{"compound": "PdLiIO₆", "space_group": "P3̄1c", "method": "hybrid DFT (HSE06)", "computed least direct gap [eV]": 3.41, "computed band gap with spin-orbit coupling [eV]": 3.39, "computed least direct gap with spin-orbit coupling [eV]": 3.42}
{"compound": "C₅H₉O₄PS", "space_group": "Pna2₁", "method": "r2SCAN+rVV10", "electron mass (along c) [m_e]": 2.1, "electron mass (along b) [m_e]": 3.4, "electron mass (along a) [m_e]": 6.4}